Computed values

Ti2Hf5C7 [R3m, No. 160] was studied in DFT-r2SCAN (remark: without LO-TO splitting), where its highest-frequency Γ mode without LO–TO splitting equals 744 cm⁻¹.